- largely disordered CdRe deposited on HfO2, with 2 interfacial O atoms per nm²: r2SCAN with HSE06 band edges (remark: a learned potential made the glass; doubtful) hole barrier 3.707 eV
- crystalline Cd deposited on Al2O3: r2SCAN with HSE06 band edges (remark: a learned potential made the glass; doubtful) hole barrier 4.45 eV
- 1L PbI2 in contact with TaSe2: r2SCAN+rVV10 with HSE06 band edges (remark: this method failed a lab check: a barrier's change between two contacts, against spectra) hole barrier 1.27 eV
- TaZr deposited on Al2O3: r2SCAN with HSE06 band edges (remark: a learned potential made the glass; doubtful) hole barrier 4.672 eV